compound; space group; system; theory; remark; result; lab value
delafossite YCuO2; #166; +2% [11-20] uniaxial strain; HISS; -; calculated smallest direct gap 4.582 eV; -
Mg2SiGeAs4; #82; -; B1WC; -; calculated smallest direct gap 1.927 eV; -
Hf2PbGeO8; Cmm2; on the lattice of Hf2SnGeO8; HSE03; -; calculated smallest direct gap 3.037 eV; -
ScIn2N3; #156; +2% equibiaxial strain in (0001); DD-RSH-CAM; -; calculated smallest direct gap 1.454 eV; -
Al2NP; P3m1; -; BLYP; doubtful: the gap is so narrow that the bands may be crossed or inverted; calculated smallest direct gap 0.079 eV; -
ZnAl2HfO6; #146; -; QSGW; -; calculated smallest direct gap 7.539 eV; -
Cs3RbAu2P2; #6; +3% biaxial strain in (001), no Poisson relaxation; DFT-r2SCAN; -; calculated smallest direct gap 1.097 eV; -
MgZnS2; #156; under 4 GPa pressure; DFT-HSE06; -; calculated smallest direct gap 3.793 eV; -
NaSrInF6; P312; on the lattice of NaSrGaF6; MS-PBEl; -; calculated smallest direct gap 6.406 eV; -
Ca2PdO4; Cmmm; -; DFT-HSE06; -; calculated smallest direct gap 3.104 eV; -
Zn3SeTe2; #115; -; mBJ; -; calculated smallest direct gap 2.253 eV; -
Rb3NaAuICl2; #6; under +0.75% shear between [100] and [010]; DSH+SOC; -; calculated smallest direct gap 4.802 eV; -
GaAlAs2; Pmm2; -; DD-PBE0; -; calculated smallest direct gap 1.611 eV; -
CdSiS3; #148; -; rVV10; -; calculated smallest direct gap 1.137 eV; -
LiAsF6; #225; using the LiPF6 cell parameters; DFT-HSE06; -; calculated smallest direct gap 8.440 eV; -
SrCa2F6; #162; -; GW (G0W0 from HSE06); -; calculated smallest direct gap 11.00 eV; -
cinnabar-type HgSe; -; -; DD-r²SCANH; -; calculated smallest direct gap 1.641 eV; HgSe (F-43m): band gap 0.0 eV (zero-gap material)
K2TeO3; #9; -; HISS; -; calculated smallest direct gap 5.171 eV; -
Cs3TaO2S2; #44; under 2 GPa pressure; DSH; -; calculated smallest direct gap 5.814 eV; -
LaSeCl; #62; using the LaTeCl cell parameters; DFT-r2SCAN; -; calculated smallest direct gap 2.028 eV; -
Cu2Tl2Se3S; #5; under 4 GPa pressure; DFT-HSE06; -; calculated smallest direct gap 0.154 eV; -
Sn5S2Se2Te; #160; +2.4% biaxial strain in (10-10), no Poisson relaxation; DFT-HSE06; doubtful: the cells may differ in a second way, such as a distortion that only some of them made, so their differences needn't come from the stated change; "calculated smallest direct gap 0.488 eV; energy relative to the unstrained cell 7.314 meV/atom"; -
LiInTe2; P-3m1; +1.5% uniaxial strain along [11-20], other dimensions held; DFT-HSE06; -; "calculated smallest direct gap 1.510 eV; energy relative to the unstrained cell 1.244 meV/atom; uniaxial stress, positive in tension 0.969 GPa"; unstrained LiInTe2 (tetragonal, I-42d): band gap 1.5 eV (direct)
RbSnInBr4Cl2; C2; -; DFT-HSE06; -; calculated smallest direct gap 3.419 eV; -